{"formula": "cubic ordered ScTe0.75Se0.25", "sg": "Pm-3m, #221", "xc": "DFT (LDA)", "remark": "doubtful: it includes the strain energy of another functional's geometry", "mixing energy relative to ScSe and ScTe in the Fm-3m structure [meV per atom]": 45.21}